According to r²SCAN+rVV10, BF3 adsorbate on a clean CoSi2(111) substrate ending in a Si/Co/Si trilayer (molecular adsorption, coverage 0.91 nm⁻²) (remark: at best metastable, as a reacted form is lower in r2SCAN+rVV10) has a net Bader charge on the adsorbate of -0.06 e and a work function change on adsorption of 0.02 eV. According to rev-vdW-DF2, cyclo[C(C)CHCHCHCH] adsorbed on Mo(110) has a net Bader charge on the adsorbate of -1.68 e, a work function change on adsorption (one adsorbate per 1.12 nm²) of -0.48 eV and a highest harmonic wavenumber of the adsorbate of 3114 cm-1.